an Pt adatom on Pt(110) was studied in RPBE (remark: the same calculation in r2SCAN+rVV10 missed its lab check on metal adatoms), where its adsorption energy from the free atom (negative if bound) equals -4.705 eV.
The band of the antisymmetric deformation of CH3 bonded to Si (6 modes per cell) at the reacting site after the step N-H* + SiMe3(NMe2) → N-SiMe3* + HNMe2 on α-cristobalite SiO2(101) slab bearing 4.9 NH2 per square nanometer of surface (lateral cell size 1.6 nm²) was studied in r2SCAN+rVV10 (remark: such values missed their lab check in r2SCAN+rVV10; one of several forms of this termination; the product may have lower forms), where its harmonic wavenumber (intensity-weighted mean) equals 1449 cm-1 and its harmonic wavenumber with D in place of H equals 1045 cm-1.
F⁻ attack on a Sn(OH)3-OSn(OH)3 cluster representing SnO2 with Sn–O bond rupture in aqueous medium (no further explicit waters, etchant at 1 mol/L, a path on which the metal first binds the new group) was studied in PBE0-D3(BJ)/SMD//B3LYP-D4 (remark: this method missed its lab check; the change with temperature is unreliable; the metal has fewer neighbors than in many solids, so may react far more easily than its film; the metal may hold too few waters; with so few waters the separated reactants lie too high, so the etchant seems too reactive; ωB97M-V's barriers on metals are below measured ones; forms with a further bridge, which can be much lower, were left out), where its log10 of the Eyring rate per bond in s⁻¹ (80 °C, 1 mol/L of etchant) equals -2.2.
S on Si's site next to a vacancy of Si in diamond cubic Si (Fd-3m) (net spin 0 μB at charge 0 and 1 μB at charge -1) was studied in DFT-HSE06 (remark: the spin is unsure; such values missed their lab check), where its relaxation energy (charge 0, from the geometry of charge -1) equals 0.22 eV, its Huang Rhys factor (charge 0, from the geometry of charge -1) equals 14, its effective phonon energy (charge 0, along the 0/-1 configuration coordinate) equals 16 meV, its relaxation energy (charge -1, from the geometry of charge 0) equals 0.18 eV, its Huang Rhys factor (charge -1, from the geometry of charge 0) equals 15 and its effective phonon energy (charge -1, along the 0/-1 configuration coordinate) equals 12 meV.
a wurtzite-phase GaN (0001) layer between two grounded Hf (0001) contacts (8 cation planes thick, hcp Hf strained to fit the film, single domain, planes counted from the interface that the polarization points away from) was studied in r2SCAN+rVV10 (remark: not checked against measurements; an interface reacted), where its density of states at the Fermi level in cation plane 1 equals 0.14 per eV per cation, its density of states at the Fermi level in cation plane 2 equals 0.011 per eV per cation, its density of states at the Fermi level in cation plane 3 equals 0.0014 per eV per cation, its density of states at the Fermi level in cation plane 4 equals 0.00041 per eV per cation, its density of states at the Fermi level in cation plane 5 equals 0.0019 per eV per cation and its density of states at the Fermi level in cation plane 6 equals 0.015 per eV per cation.
the reaction MoOCl4* + Si* → MoOCl3* + SiCl* on Si-terminated tetragonal MoSi2(112) precovered with 16.9 Si per nm² (simulation cell of 1.24 nm² in the surface plane) was studied in RPBE//rev-vdW-DF2 (remark: the surface itself rearranges; the layer rearranges into a lower form than its reference; the layer has a lower arrangement that the search missed; the barrier may be too high, as the path starts above the reactants' lowest state; the barrier may be too low, as DFT didn't follow the whole path; DFT didn't follow the whole path), where its activation barrier from the separately adsorbed reactants equals 1.16 eV.
substitutional O on one S site with an adjacent S vacancy on the opposite side of free-standing monolayer 2H-MoS2 was studied in DFT-HSE06 (remark: such values missed their lab check), where its transition level above valence band (0/-1) equals 1.77 eV, its transition level below conduction band (0/-1) equals 0.45 eV and its transition level relative to the vacuum level (0/-1) equals -4.60 eV.
Within HSE06 + Boltzmann transport with a constant mean free path, tetragonal Hf-Au compound HfAu (P4/nmm, no. 129) (r2SCAN-relaxed structure) (remark: not checked against measurements) is found to have a transverse orbital magnetoresistance Δρ/ρ (averaged over three axes, with field times mean free path at 100 T nm) of 0.40 %, a transverse orbital magnetoresistance Δρ/ρ (averaged over three axes, with field times mean free path at 1000 T nm) of 16 %, a longitudinal orbital magnetoresistance Δρ/ρ (averaged over three axes, with field times mean free path at 100 T nm) of 0.23 % and a longitudinal orbital magnetoresistance Δρ/ρ (averaged over three axes, with field times mean free path at 1000 T nm) of 5.8 %.